Calculated properties

r²SCAN gives Y<sub>2</sub>MgAg<sub>3</sub> (P-3m1) a distance between the nearest magnesium and silver atoms of 2.94 Å and a distance between the nearest yttrium and silver atoms of 3.01 Å.
r²SCAN predicts that Zr<sub>4</sub>GeC<sub>2</sub>S (P-6m2) has a distance between the nearest zirconium and carbon atoms of 2.32 Å, a distance between the nearest zirconium and sulfur atoms of 2.68 Å and a distance between the nearest zirconium and germanium atoms of 2.90 Å.
r²SCAN gives CsReCl<sub>2</sub>F<sub>6</sub> (P2<sub>1</sub>/c) a distance between the nearest rhenium and fluorine atoms of 1.88 Å, a nearest-neighbour spacing d(Cl–Cl) of 2.00 Å and a distance between the nearest cesium and fluorine atoms of 3.05 Å.
r2SCAN+rVV10 gives SnAt<sub>2</sub> (P6<sub>3</sub>mc) a distance between the nearest tin and astatine atoms of 3.26 Å.
r²SCAN predicts that HfRhCu<sub>2</sub> (I4/mmm) has a nearest-neighbour spacing d(Cu–Cu) of 2.63 Å and a distance between the nearest hafnium and rhodium atoms of 2.63 Å.
r²SCAN predicts that Ta<sub>7</sub>Mo (C2/m) has a distance between the nearest tantalum and molybdenum atoms of 2.75 Å and a nearest-neighbour spacing d(Ta–Ta) of 2.79 Å.
r²SCAN predicts that Sc<sub>2</sub>C (R-3m) has a distance between the nearest scandium and carbon atoms of 2.28 Å.
r²SCAN predicts that VMo<sub>2</sub> (I4/mmm) has a distance between the nearest vanadium and molybdenum atoms of 2.67 Å.
r²SCAN predicts that Y<sub>8</sub>PdAg<sub>2</sub> (C2/m) has a distance between the nearest yttrium and silver atoms of 2.87 Å and a distance between the nearest yttrium and palladium atoms of 2.95 Å.
r2SCAN+rVV10 predicts that C<sub>2</sub>H<sub>6</sub>N<sub>3</sub>O<sub>4</sub>PS (Cc) has a distance between the nearest hydrogen and nitrogen atoms of 1.01 Å, a distance between the nearest hydrogen and oxygen atoms of 1.02 Å, a distance between the nearest carbon and hydrogen atoms of 1.09 Å, a distance between the nearest carbon and nitrogen atoms of 1.29 Å, a distance between the nearest phosphorus and oxygen atoms of 1.51 Å and a distance between the nearest carbon and sulfur atoms of 1.74 Å.
r²SCAN predicts that V<sub>3</sub>GeC (Cmcm) has a distance between the nearest vanadium and carbon atoms of 2.00 Å and a distance between the nearest vanadium and germanium atoms of 2.53 Å.
r²SCAN predicts that Co<sub>5</sub>ZnGe<sub>3</sub> (P6<sub>3</sub>/mcm) has a distance between the nearest cobalt and germanium atoms of 2.33 Å, a distance between the nearest cobalt and zinc atoms of 2.44 Å and a nearest-neighbour spacing d(Co–Co) of 2.46 Å.
r²SCAN predicts that Y<sub>3</sub>PdCu<sub>2</sub> (Cmmm) has a distance between the nearest yttrium and copper atoms of 3.00 Å and a distance between the nearest yttrium and palladium atoms of 3.01 Å.
r²SCAN gives K<sub>2</sub>BP<sub>2</sub>O<sub>8</sub> (I-42d) a distance between the nearest boron and oxygen atoms of 1.46 Å, a distance between the nearest phosphorus and oxygen atoms of 1.51 Å and a distance between the nearest potassium and oxygen atoms of 2.77 Å.
r2SCAN+U predicts that Sr<sub>2</sub>SnVO<sub>6</sub> (P2<sub>1</sub>/c) has a distance between the nearest vanadium and oxygen atoms of 1.88 Å, a distance between the nearest tin and oxygen atoms of 2.02 Å and a distance between the nearest strontium and oxygen atoms of 2.53 Å.
r²SCAN predicts that ScFe2Ga (Pmma) has a nearest-neighbour spacing d(Fe–Fe) of 2.42 Å, a distance between the nearest iron and gallium atoms of 2.52 Å and a distance between the nearest scandium and iron atoms of 2.73 Å.
r²SCAN predicts that Ti<sub>5</sub>VZn<sub>4</sub> (P4/mmm) has a distance between the nearest titanium and zinc atoms of 2.70 Å and a distance between the nearest titanium and vanadium atoms of 2.73 Å.
r²SCAN gives ZrAu<sub>2</sub> (I4/mmm) a nearest-neighbour spacing d(Au–Au) of 2.91 Å and a distance between the nearest zirconium and gold atoms of 2.93 Å.
r²SCAN predicts that YbPdF<sub>4</sub> (I4/mcm) has a distance between the nearest palladium and fluorine atoms of 2.22 Å and a distance between the nearest ytterbium and fluorine atoms of 2.27 Å.
r²SCAN gives ScHf<sub>2</sub>Zr (R3m) a distance between the nearest hafnium and zirconium atoms of 3.14 Å and a distance between the nearest scandium and hafnium atoms of 3.20 Å.
r²SCAN gives Zr<sub>2</sub>Ti (Cmcm) a distance between the nearest zirconium and titanium atoms of 2.99 Å and a nearest-neighbour spacing d(Zr–Zr) of 3.11 Å.
r²SCAN gives La2Pt (Pnma) a distance between the nearest lanthanum and platinum atoms of 2.87 Å.
r2SCAN+rVV10 gives Cs3InU3S8 (R-3m) a distance between the nearest indium and sulfur atoms of 2.73 Å, a distance between the nearest uranium and sulfur atoms of 2.77 Å and a distance between the nearest cesium and sulfur atoms of 3.48 Å.
r²SCAN gives CaCoNp<sub>2</sub>N<sub>4</sub> (Cmcm) a distance between the nearest cobalt and nitrogen atoms of 1.92 Å, a distance between the nearest neptunium and nitrogen atoms of 2.26 Å and a distance between the nearest calcium and nitrogen atoms of 2.49 Å.